At the rSCAN level, cubic Ru3V (Pm-3m, #221) shows a mean density of states in a window of roughly ±0.2 eV centred on EF of 1.095 states/eV per atom and an average Fermi velocity of 4.524 10⁵ m/s.
According to r2SCAN meta-GGA, Cd4MnSe2Te3 (Imm2) (remark: not the ground state) has a ΔEf of -0.6 eV per atom.